[r2SCAN+rVV10] Cs2NaZrCl6 [Fm-3m]: ΔE_hull = 16 meV atom⁻¹, cohesion energy = 3.93 eV per atom, density ρ = 3.40 g/cm^3
[r2SCAN+rVV10] Ba2In2Bi2As [C2/m]: dNN(In–As) = 2.67 Å, dNN(In–Bi) = 3.17 Å, dNN(Ba–As) = 3.19 Å
[r2SCAN] Sr2BiZnO5 [Cmc21]: formation energy per atom = -2.07 eV per atom
[r2SCAN] Ti2Co5ZnB2 [P4/mbm]: ρ × λ (worst axis) = 113 ×10⁻¹⁶ Ω m²
[HSE06] orthorhombic barium cerium oxide [Pnma]: calculated direct gap Eg^dir = 4.13 eV, calculated band gap including spin-orbit coupling = 3.85 eV, calculated minimum direct band gap with spin-orbit coupling = 3.85 eV [experiment: band gap 3.2 eV (perovskite), optical gap 3.1 eV (powder, onset of absorption edge, air-annealed, optical transmission)]
[r2SCAN+rVV10 shifted to the HSE06 gap] Rb2NaAmI6 [R-3m]: ordinary refractive index at 589 nm = 1.69, index of refraction for c-polarized light (589 nm) = 2.36
[r2SCAN] MgNi7Sb2 [I4/mmm]: ε2 at 0.5 eV excluding the intraband (Drude) term = 65, ε2 at 0.75 eV excluding the intraband (Drude) term = 64, ε2 at 1 eV excluding the intraband (Drude) term = 52, ε2 at 1.25 eV excluding the intraband (Drude) term = 43, ε2 at 1.5 eV excluding the intraband (Drude) term = 35, ε2 at 2 eV excluding the intraband (Drude) term = 17
[r2SCAN+rVV10 shifted to the HSE06 gap] Sc2GeTe4 [C2/m]: long-wavelength refractive index = 3.74, ion-clamped dielectric constant = 14.0, index of refraction at 589 nm = 5.28, birefringence in the long-wavelength limit = 0.189, birefringence at a wavelength of 589 nm = 1.243, lowest photon energy with direct absorption coefficient α_dir ≥ 1 μm⁻¹ = 1.27 eV